r²SCAN run on YTiO3F (C2/m, monoclinic) finished: ρ_calc = 4.16 g/cm³, E_hull (compound itself excluded from the hull) = 38 meV atom⁻¹, cohesive energy E_c = 6.78 eV per atom
r²SCAN run on VRhGe (Pnma, orthorhombic) finished: charge-current spin polarization P_j (majority spin positive) = 0.0 %, lowest plasma frequency ω_p along any direction = 1.41 eV, free-carrier plasma frequency along the direction where it is highest = 2.50 eV, ρλ = 21.2 10⁻¹⁶ Ω m², (ρλ)_min (best transport axis) = 15.3 10⁻¹⁶ Ω m², worst-axis ρλ product = 42.9 10⁻¹⁶ Ω m²
r²SCAN run on LiBe2Zn2P3 (R-3m) finished: ρ_calc = 3.30 g/cm³, cohesive energy E_c = 3.19 eV per atom
r²SCAN run on Cs2BaF4 (I-42d, tetragonal) finished: ρ_calc = 5.22 g/cm³, E_hull (compound itself excluded from the hull) = 55 meV atom⁻¹, cohesive energy E_c = 4.36 eV per atom
GGA-PBEsol run on SrMg2Cd (Fm-3m), wavelength: 633, thickness: 10 finished: lowest principal plasma energy = 4.33 eV, reflectance at 633 nm = 66 %, −Re(ε)/Im(ε) at a wavelength of 633 nm = 0.61, lightness L* = 84, redness (a*) = 1, CIELAB yellow-blue coordinate b* = -4
GGA-PBE run on LiMgCd2 (I4/mmm, tetragonal) finished: volume = 20.3 A^3/atom
GGA-PBEsol run on Cs2Li5P2 (P-3m1, trigonal) finished: formation energy = -0.47 eV per atom
r²SCAN run on SrSc2ZrS6 (P-31m, trigonal) finished: ρ_calc = 2.97 g/cm³, E_hull (compound itself excluded from the hull) = 18 meV atom⁻¹, cohesive energy E_c = 5.47 eV per atom